Ti<sub>3</sub>HfN<sub>4</sub> (Pmmm, #47) by LDA -> density of states within about 0.4 eV of the Fermi energy 0.399 states/eV per atom
MoW<sub>2</sub>Nb (F-43m, #216) by HSE12 -> density of states within about 0.2 eV of the Fermi energy 0.337 states/eV per atom, average Fermi velocity 9.383 10⁵ m/s
A15 Nb<sub>3</sub>Ge (Pm-3n, #223), lithium on the germanium site, 1 of 8 replaced by AM05 (remark: doubtful: it includes the strain energy of another functional's geometry) -> energy of substitution 3.15 eV
Ga5P2As2Sb (C2) by HSE -> calculated minimum direct band gap 1.740 eV, direction-averaged hole mass m<sub>h</sub> (harmonic mean) 0.206 mₑ